{"formula": "KZrAsO5", "sg": "C2/c", "xc": "PBEsol", "lowest optical phonon at the zone centre (negative if imaginary) [cm⁻¹]": 69.46, "mean electronic relative permittivity": 3.667, "long-wavelength refractive index (mean over directions)": 1.915}
{"formula": "NOClF4", "sg": "I4cm", "case": "external pressure of 3 GPa", "xc": "r²SCAN+D3(BJ)", "lowest optical phonon at the zone centre (negative if imaginary) [cm⁻¹]": 70.64}